Simulation summary

formula & case & method & remark & result \\
\hline
H-covered Si(110) & reaction Si3H8(g) + H* → SiH3* + Si2H6(g) (exchange with a surface group; the molecule's Si atom gives one of its own H atoms to the leaving group, and takes the surface's) at a surface Si atom, 1.25 nm² cell & rev-vdW-DF2//r2SCAN+rVV10 & not checked against measurements & adsorption energy before reaction (negative if bound) -0.35 eV; reaction energy (from the separated reactants to the separated products) -0.16 eV; reaction energy (from the separated reactants to the adsorbed products, before desorption) -0.37 eV; desorption energy of the gaseous product 0.21 eV \\
α-cristobalite SiO₂(101) with 4.9 single Si-OH groups per nm² & reaction O-SiMe2(NMe2)* + iPrOH → O-SiMe2(OiPr)* + HNMe2 (co-reactant's ligand exchange; following O-H* + SiMe2(NMe2)2 → O-SiMe2(NMe2)* + HNMe2; the grafted Si is bonded to one O of the surface), 1.63 nm² slab cell & RPBE//r2SCAN+rVV10 & not checked against measurements & adsorption energy before reaction (negative if bound) -0.19 eV; reaction energy (from the separated reactants to the separated products) -0.54 eV; reaction energy (from the separated reactants to the separated products, at the best site found) -0.41 eV; reaction energy (from the separated reactants to the adsorbed products, before desorption) -0.28 eV; desorption energy of the gaseous product -0.26 eV \\
bare Si(001)-2×1 surface & reaction AsH3(g) → AsH2* + H* (dissociative adsorption) at neighbouring atoms of two dimers in one row (bare Ge and bare Ge), 2.36 nm² slab cell & r2SCAN+rVV10 & not checked against measurements & adsorption energy before reaction (negative if bound) -0.86 eV \\